rhombohedral LiBaSr3B3N6 (space group R-3m, #166) / AK13 (remark: doubtful) / CBM effective mass 1.05 m₀
triclinic ordered CdSn0.5Ge0.5P1.5As0.5 (space group P1, #1) / GAM / CBM effective mass 0.05 m₀
monoclinic Zr2TiSiO8 (space group Pm, #6) / WC (remark: doubtful) / CBM effective mass 4.40 m₀
trigonal Ca2SnTe3 (space group P-3m1, #164) / optB86b-vdW / CBM effective mass 0.22 m₀
tetragonal Mg2AgGaSe4 (space group I-42m, #121) / LDA / CBM effective mass 0.13 m₀
monoclinic Bi5Sb3S12 (space group Pm, #6) / r2SCAN+D3(BJ) / CBM effective mass 0.58 m₀
triclinic ordered InAs0.4P0.4Sb0.2 (space group P1, #1) / r2SCAN / CBM effective mass 0.03 m₀
orthorhombic LiZnCl3 (space group Cmc21, #36) / LDA / CBM effective mass 0.43 m₀